{"compound": "monoclinic C8H12HgN2S2", "space_group": "C2/c", "method": "r2SCAN+rVV10", "electrons per atom (filled shells, N 2p)": 4.1, "band centre from the valence band top (filled shells, N 2p) [eV]": -5.38, "electrons per atom (filled shells, H 1s)": 0.6, "band centre from the valence band top (filled shells, H 1s) [eV]": -6.29, "electrons per atom (filled shells, Hg 5d)": 9.9, "band centre from the valence band top (filled shells, Hg 5d) [eV]": -6.03}
{"compound": "Hf2TiZn", "space_group": "P4/mmm", "method": "DFT (r2SCAN)", "electrons per atom (filled shells, Hf 5d)": 3.3, "band centre from the Fermi level (filled shells, Hf 5d) [eV]": -1.55, "electrons per atom (filled shells, Ti 3d)": 2.8, "band centre from the Fermi level (filled shells, Ti 3d) [eV]": -1.12, "electrons per atom (filled shells, Zn 3d)": 9.9, "band centre from the Fermi level (filled shells, Zn 3d) [eV]": -7.21}
{"compound": "RbCoBr2F", "space_group": "P21/m", "method": "r2SCAN+U+rVV10", "electrons per atom (filled shells, Rb 4p)": 6.0, "band centre from the valence band top (filled shells, Rb 4p) [eV]": -8.86, "electrons per atom (filled shells, Co 3d)": 7.2, "band centre from the valence band top (filled shells, Co 3d) [eV]": -2.92, "electrons per atom (filled shells, Br 4p)": 5.6, "band centre from the valence band top (filled shells, Br 4p) [eV]": -1.64}
{"compound": "trigonal yttrium scandium copper germanide YScCu2Ge2", "space_group": "P-3m1", "method": "DFT (r2SCAN)", "electrons per atom (filled shells, Y 4d)": 2.1, "band centre from the Fermi level (filled shells, Y 4d) [eV]": -2.70, "electrons per atom (filled shells, Sc 3d)": 1.9, "band centre from the Fermi level (filled shells, Sc 3d) [eV]": -2.47, "electrons per atom (filled shells, Cu 3d)": 9.7, "band centre from the Fermi level (filled shells, Cu 3d) [eV]": -3.61}
{"compound": "orthorhombic As2SO6", "space_group": "P21212", "method": "r2SCAN+rVV10", "electrons per atom (filled shells, As 4s)": 1.5, "band centre from the valence band top (filled shells, As 4s) [eV]": -6.91, "electrons per atom (filled shells, As 4p)": 1.6, "band centre from the valence band top (filled shells, As 4p) [eV]": -4.02, "electrons per atom (filled shells, S 3p)": 1.3, "band centre from the valence band top (filled shells, S 3p) [eV]": -6.53}
{"compound": "hexagonal lanthanum platinum antimonide LaPtSb", "space_group": "P63/mmc", "method": "r2SCAN+rVV10", "electrons per atom (filled shells, Sb 5s)": 1.5, "band centre from the Fermi level (filled shells, Sb 5s) [eV]": -10.26, "electrons per atom (filled shells, Sb 5p)": 3.6, "band centre from the Fermi level (filled shells, Sb 5p) [eV]": -3.41}
{"compound": "C10H10BCl3CuF4N2S2", "space_group": "P-1", "method": "r2SCAN+rVV10", "electrons per atom (filled shells, Cl 3p)": 5.6, "band centre from the valence band top (filled shells, Cl 3p) [eV]": -2.01, "electrons per atom (filled shells, F 2p)": 5.6, "band centre from the valence band top (filled shells, F 2p) [eV]": -4.73}
{"compound": "tetragonal intermetallic Zr2NbSn", "space_group": "P4/mmm", "method": "DFT (r2SCAN)", "electrons per atom (filled shells, Sn 5p)": 2.9, "band centre from the Fermi level (filled shells, Sn 5p) [eV]": -2.70}